RPBE gives 2-atom rhenium cluster on the (111) surface of aluminum (lowest form found, unreacted with the surface) (remark: the same calculation in r2SCAN+rVV10 missed its lab check; rests on an intact structure that is metastable against reacting with the surface) an average adatom–adatom binding energy per atom of the cluster, isolated-adatom reference (positive = attractive) of 0.77 eV, a detachment energy of one atom to an isolated adatom of 1.55 eV, a ΔE per atom relative to bulk metal of 2.42 eV and a cluster binding energy per atom with respect to atoms in vacuum (> 0 if bound) of 4.62 eV. r2SCAN+rVV10 predicts that 3-atom iron cluster on the (111) surface of platinum (lowest form found, unreacted with the surface) (remark: this method missed its lab check; includes a change of the slab's own moment; the program warned about an electronic state) has an average adatom–adatom binding energy per atom of the cluster, isolated-adatom reference (positive = attractive) of -0.03 eV, a detachment energy of one atom to an isolated adatom of 0.03 eV, a ΔE per atom relative to bulk metal of 0.24 eV and a cluster binding energy per atom with respect to atoms in vacuum (> 0 if bound) of 4.65 eV. RPBE gives Bi_3 cluster on the bare WC(0001) surface with W as the outermost layer (lowest form found, unreacted with the surface) (remark: the same calculation in r2SCAN+rVV10 missed its lab check) an average adatom–adatom binding energy per atom of the cluster, isolated-adatom reference (positive = attractive) of 0.06 eV, a detachment energy of one atom to an isolated adatom of 0.27 eV and a cluster binding energy per atom with respect to atoms in vacuum (> 0 if bound) of 3.55 eV. RPBE predicts that an adsorbed aluminum cluster of 3 atoms on clean RuO2(110) (lowest form found, unreacted with the surface) (remark: the same calculation in r2SCAN+rVV10 missed its lab check; rests on an intact structure that is metastable against reacting with the surface; the slab's magnetism may be an artefact) has an average adatom–adatom binding energy per atom of the cluster, isolated-adatom reference (positive = attractive) of 0.00 eV, a detachment energy of one atom to an isolated adatom of -0.74 eV, a ΔE per atom relative to bulk metal of -0.76 eV and a cluster binding energy per atom with respect to atoms in vacuum (> 0 if bound) of 3.91 eV.